Mo (molybdenum) [No. 229], freestanding 0.46-nm-thick (111)-oriented thin film, thickness of 5 atomic planes by PBEsol on rescaled r2SCAN geometries (remark: this method missed its lab check on elements' work functions) => work function 3.95 eV
TaP (tantalum monophosphide) [No. 109], free-standing wire, 0.49 nm across and running along [100],, Ta$_{2}$P$_{2}$ per period, 4 atoms in total by RPBE on rescaled r2SCAN geometries (remark: this method missed its lab check on elements' work functions; counted from a Fermi level inside its gap) => work function 4.06 eV